DFT results

With transition-state theory on optB88-vdW//r2SCAN+rVV10, we obtain for the reaction O-H* + Ta(NMe2)5 → O-Ta(NMe2)4* + HNMe2 (Ta(NMe2)5 = pentakis(dimethylamido)tantalum) at a full inhibitor layer of (dimethylamino)trimethylsilane (bound by SiMe3(NMe2) + H* → SiC3H9* + C2H7N; 2.8 per nm²), less one molecule per cell, on amorphous SiO2 with 4.1 OH per nm² (1.45 nm² cell, gas at 10 Pa) (remark: not checked against measurements; one patch of a glass that a learned potential made; the slab has a lower form; with estimated vibrations) a log10(r_net / s⁻¹) per site at 150 °C, competing reactions neglected of -1.3, a log10(r_net / s⁻¹) per site at 250 °C, competing reactions neglected of -1.9 and a log10(r_net / s⁻¹) per site at 350 °C, competing reactions neglected of -2.4. With transition-state theory on optB88-vdW//r2SCAN+rVV10, we obtain for the reaction [C5H7O2]* + MoOF4 → F* + [C5H7O2]MoOF3 at a full inhibitor layer of acetylacetone (enol) (bound by Hacac + NH2* → C5H7O2* + NH3; 3.4 per nm²), less one molecule per cell, on a-Si3N4 with 4.3 NH2/nm² and 4.3 NH/nm² (surface cell area 1.16 nm², p = 10 Pa) (remark: not checked against measurements; an unconfirmed saddle; its edge-sharing tetrahedra may be unusually reactive; one patch of a glass that a learned potential made; the slab has a lower form; with estimated vibrations) a log10(r_net / s⁻¹) per site at 250 °C, competing reactions neglected of -10.8, a log10(r_net / s⁻¹) per site at 400 °C, competing reactions neglected of -8.5 and a log10(r_net / s⁻¹) per site at 550 °C, competing reactions neglected of -7.0. Calculations on the reaction O-H* + MoO2Cl2 → O-MoO2Cl* + HCl at a full inhibitor layer of 1,2-ethanedithiol (bound by ethanedithiol + OH* → C2H5S2* + H2O; 2.7 per nm²), less one molecule per cell, on amorphous Al2O3 film surface with an areal OH density of 7.2/nm² (surface cell area 1.11 nm², p = 10 Pa) with transition-state theory on optB88-vdW//r2SCAN+rVV10 (remark: not checked against measurements; one patch of a glass that a learned potential made; the slab has a lower form; with estimated vibrations) yield a log10(r_net / s⁻¹) per site at 250 °C, competing reactions neglected of 2.4, a log10(r_net / s⁻¹) per site at 400 °C, competing reactions neglected of 1.7 and a log10(r_net / s⁻¹) per site at 550 °C, competing reactions neglected of 1.1.